At the an independent-particle absorption spectrum (r2SCAN+rVV10, shifted to HSE06's gap) level, tetragonal Sr₃ScSbSe₃ (No. 123) shows a birefringence (λ = 589 nm) of 0.005, a real refractive index (589 nm) of 2.92 and a calculated absorption onset relative to the band gap of 0.00 eV. At the the Bethe-Salpeter equation (on r2SCAN's bands) level, orthorhombic Sr₂P₂O₇ (No. 62) shows a total oscillator strength density of the lowest-lying bright exciton of 0.24 per nm³, a singlet–triplet energy gap ΔEST of 74.6 meV, a f_osc (first bright exciton, optimal polarization) of 0.7 per nm³, a Bethe-Salpeter binding energy Eb of the first singlet exciton of 0.923 eV, an E(first bright exciton) − E(S1) of 529 meV and an offset above S1 of the lowest singlet exciton that is not optically dark of 415 meV.